First-principles data

Crystal  Symmetry  System  Theory  Remark  Result
alpha-cristobalite SiO2 (101) surface, single silanol coverage 4.9 /nm²  -  reaction O-BCl2* + NH3 → O-BCl(NH2)* + HCl (co-reactant's ligand exchange; following O-H* + BCl3 → O-BCl2* + HCl; the grafted B is bonded to one O of the surface), 1.63 nm² cell  ωB97M-V//r2SCAN+rVV10 with a CCSD(T) cluster correction  not checked against measurements  adsorption energy prior to reaction, negative for binding -1.50 eV
substrate-free HfO2 film 6 cation layers thick, cut parallel to the (110) plane of the tetragonal P42/nmc crystal  -  indexed on a 3.6 × 3.6 × 5.2 Å cell, with 2 × (O added as a peroxide) on each face per 26 Å² cell  r2SCAN+rVV10  not checked against measurements; rough  E(triplet) − E(singlet) 3.1 eV
elemental silicon (Si)  -  F–Zn complex (F_i–Zn_Si), charge -1, C1 symmetry, atom: the defect's F, with 1 Si and 1 Zn as neighbours  r2SCAN  -  single-atom spring constant k_max along the stiffest direction with all other atoms clamped 31.8 eV/Å²; on-site IFC (intermediate axis, other atoms fixed) 1.23 eV/Å²; on-site IFC (softest axis, other atoms fixed) 0.64 eV/Å²
indium gallium zinc oxide (InGaZnO4)  P2/m, #10  vacancy–Sn complex (V_Zn–Sn_In), with its cations ordered, in its lowest form at each charge  DD-r2SCAN  not checked against measurements  minimum eigenvalue of the elastic dipole tensor P(q = -1), electron chemical potential at the VBM (positive for a defect that expands the host) -6.1 eV; intermediate principal value of the elastic dipole tensor (positive = expansive) for charge state -1, Fermi level at the VBM -2.0 eV; maximum eigenvalue of the elastic dipole tensor P_ij for q = -1 and E_F = E_VBM (positive = expansive) -1.3 eV
CH2NC* + O* -> CHNC* + OH* on Ru (0001)  -  -  optB88-vdW//rev-vdW-DF2  not checked against measurements  surface reaction energy ΔE, each adsorbate in its own cell 0.70 eV
the aqueous cleavage of the In-Sb bond of In(OH)2(H2O)-SbH2 (a cluster model of InSb) by acid hydrolysis with H3O⁺  -  3 further explicit waters, etchant at 1 mol/L, hydrolysis  PBE0-D3(BJ)/SMD//B3LYP-D4  this method missed its lab check; includes the metal's uptake of water; the metal may hold too few waters  reactant-complex free energy at 25 °C, referenced to the free reactants -39.3 kJ/mol; Gibbs energy of the first transition state relative to the separated reactants (3 H transfers, 25 °C) 83.6 kJ/mol; free energy ΔG of the uncleaved intermediate (no group other than water added to the metal) measured from the separate reactants at 25 °C 45.1 kJ/mol; ΔG of TS2 vs. separated reactants (In–Sb cleavage, 25 °C) 66.5 kJ/mol; Gibbs free energy of the product complex relative to the separated reactants at 25 °C 46.5 kJ/mol
CH2CO* → CH2C* + O* on Mo(321)  -  -  optB88-vdW//rev-vdW-DF2  not checked against measurements  surface reaction energy ΔE, each adsorbate in its own cell -1.63 eV
β-Si3N4(0001) with 6.0 NH2 and 6.0 NH per nm²  -  reaction N-Hf(NH2)2(NMe2)* + NH3 → N-Hf(NH2)3* + HNMe2 (co-reactant's ligand exchange; following N-H* + Hf(NMe2)4 → N-Hf(NMe2)3* + HNMe2 and then N-Hf(NMe2)3* + NH3 → N-Hf(NH2)(NMe2)2* + HNMe2 and then N-Hf(NH2)(NMe2)2* + NH3 → N-Hf(NH2)2(NMe2)* + HNMe2; the grafted Hf is bonded to one N, one NH and one NH2 of the surface), 1.50 nm² cell  transition-state theory on r2SCAN+rVV10  this method missed its lab check on barriers; the products lie above the transition state  log10 of the surface reaction rate constant in s⁻¹, starting from the adsorbed state, at 300 °C 6.5; log10 of the surface reaction rate constant in s⁻¹, starting from the adsorbed state, at 400 °C 7.5